Computed values

According to hybrid DFT (HSE06), a S dopant on an O site complexed with a Ca dopant on a Hf site in monoclinic hafnium oxide (charge -1, spin 1/2, on the O site with 3 Hf at a mean 2.08 Å, about C1 symmetry, nucleus: O with 2 Hf at 1.97 to 2.03 Å and 1 Ca at 2.22 Å, 3.11 Å from the atom with the most spin) (remark: this charge is never the stable one) has an isotropic ¹⁷O hyperfine constant A_iso of -5.74 MHz, an A_dip(¹⁷O) (A∥ = A_iso + 2A_dip) of -2.71 MHz, a ¹⁷O CQ of -1.14 MHz, a ηQ of 0.70, a net spin within the atom's Voronoi cell of 0.018 electrons and a PAW-sphere s spin population of the atom of 0.001 electrons.